Calculated properties

compound	symmetry	system	functional	remark	result
an O vacancy near the interface of amorphous HfO2 on amorphous InGa3Zn2O8	-	1.4 Å into the amorphous InGa3Zn2O8 from interface 1, at a site bonded to 2 Ga + 1 Hf, Fermi level at the VBM of amorphous InGa3Zn2O8, against O2 molecules	HSE06	one site in one model; includes a wider rearrangement of the stack; not converged with the cell's size; not checked against measurements	formation energy of the defect with charge q = 0 2.54 eV
ZnInGaO4	R3m	Sb on Zn's site	r2SCAN with HSE06 band edges	a further charge may be stable	maximum stable charge state 3 e; minimum stable charge state 0.00 e